Calculated properties

Formula	Case	Theory	Remark	Result
unsupported 6-cation-layer (011) slab cleaved from ferroelectric o-HfO2 (Pca21)	polar axis c, 1×2 cell, with 1 × (O²⁻ added on the positive face and O²⁻ taken off on the negative face) per 74 Å² cell	r2SCAN on r2SCAN+rVV10 geometries	not checked against measurements; the bare film is only metastable	reaction energy per pair of charges placed on the surfaces, relative to the clean slab (negative if favourable) -2.166 eV
unsupported 8-cation-layer (011) slab cleaved from ferroelectric o-Hf0.5Zr0.5O2 (Pca21)	polar axis c, Hf and Zr in alternate planes, with 2 × (OH⁻ added on the positive face and H⁺ added on the negative face) per 37 Å² cell	PBEsol on r2SCAN+rVV10 geometries	not checked against measurements; includes the effect of the field from its faces' net charge; the bare film is only metastable; it may have no barrier to the lower form; only metastable	ΔE per surface charge pair added by H2O uptake, vs. the bare slab (negative if favorable) -1.618 eV